DFT results

With HSE06, we obtain for an interstitial Pt atom in α-Al2O3 (charge +1, spin 1/2, about C1 symmetry, nucleus: Pt with 5 O at 2.02 to 2.31 Å and 1 Al at 2.19 Å, part of the defect and with the most spin) (remark: transition-metal guests' couplings missed their lab check; the orbital term is left out, and may be large) an axial hyperfine parameter b for platinum-195 (defined by A∥ = a + 2b) of -302 MHz.